Li14MnCuO9 [P3]
functional: DFT (PBEsol)
DOS near EF (about ±0.4 eV): 0.399 states/eV per atom
spin polarisation of the electronic states near the Fermi level: 55.01 %
maximum site-projected spin moment: 3.269 μB
mixing energy relative to Li14Mn2O9 and Li14Cu2O9 in the P-3 structure: -15.01 meV atom⁻¹

Rh3Ir2(010) slab [P21/m], 5.7 Å slab
functional: DFT (PBEsol)
specific surface energy: 3.0 J/m²

Zn5S4Te [I-4], (100) surface, 13.0 Å film
functional: r2SCAN+D3(BJ)
IP: 5.9 eV

ZrSc2O(100) slab [Cmmm], 7.2 Å slab
functional: MACE-MPA-0 (machine-learned potential)
specific surface energy: 1.1 J/m²